At the r2SCAN+rVV10 level, ZnTe(110) [F-43m] covered by Ag(110) [Fm-3m], fit 2 shows a d_min (film–substrate) of 2.51 Å and an interface dipole Δ of -0.289 eV.